DFT results

According to r2SCAN, tetragonal Sc4Ru3Ir (I4/mmm, #139) has an absorptive part of the interband relative permittivity at 3 eV of 12 and an absorptive part of the interband relative permittivity at 5 eV of 14. According to r2SCAN, monoclinic Ba2Al2Si3 (C2/m, #12) has an absorptive part of the interband relative permittivity at 0.5 eV of 10, an absorptive part of the interband relative permittivity at 0.75 eV of 9.5, an absorptive part of the interband relative permittivity at 1 eV of 9.0, an absorptive part of the interband relative permittivity at 1.25 eV of 10, an absorptive part of the interband relative permittivity at 1.5 eV of 12 and an absorptive part of the interband relative permittivity at 2 eV of 14. At the r2SCAN level, monoclinic Sr3Cu2Ag4 (C2/m, #12) shows an absorptive part of the interband relative permittivity at 3 eV of 4.9 and an absorptive part of the interband relative permittivity at 5 eV of 2.2. According to r2SCAN, tetragonal Y2Ni3IrGa4 (P-4m2, #115) has an absorptive part of the interband relative permittivity at 0.5 eV of 74, an absorptive part of the interband relative permittivity at 0.75 eV of 45, an absorptive part of the interband relative permittivity at 1 eV of 32, an absorptive part of the interband relative permittivity at 1.25 eV of 24, an absorptive part of the interband relative permittivity at 1.5 eV of 19 and an absorptive part of the interband relative permittivity at 2 eV of 16. According to r2SCAN, tetragonal NiAlGe (P4/nmm, #129) has an absorptive part of the interband relative permittivity at 3 eV of 16 and an absorptive part of the interband relative permittivity at 5 eV of 12. According to r2SCAN, Rh2IrZn (P4/mmm) has an absorptive part of the interband relative permittivity at 0.5 eV of 111, an absorptive part of the interband relative permittivity at 0.75 eV of 96, an absorptive part of the interband relative permittivity at 1 eV of 71, an absorptive part of the interband relative permittivity at 1.25 eV of 56, an absorptive part of the interband relative permittivity at 1.5 eV of 42 and an absorptive part of the interband relative permittivity at 2 eV of 37. According to r2SCAN, orthorhombic Sc5TiRh6 (Cmmm, #65) has an absorptive part of the interband relative permittivity at 0.5 eV of 57, an absorptive part of the interband relative permittivity at 0.75 eV of 40, an absorptive part of the interband relative permittivity at 1 eV of 35, an absorptive part of the interband relative permittivity at 1.25 eV of 25, an absorptive part of the interband relative permittivity at 1.5 eV of 19 and an absorptive part of the interband relative permittivity at 2 eV of 12. At the r2SCAN level, tetragonal Ni4Si (I4/m, #87) shows an absorptive part of the interband relative permittivity at 0.5 eV of 79, an absorptive part of the interband relative permittivity at 0.75 eV of 53, an absorptive part of the interband relative permittivity at 1 eV of 42, an absorptive part of the interband relative permittivity at 1.25 eV of 38, an absorptive part of the interband relative permittivity at 1.5 eV of 28 and an absorptive part of the interband relative permittivity at 2 eV of 17.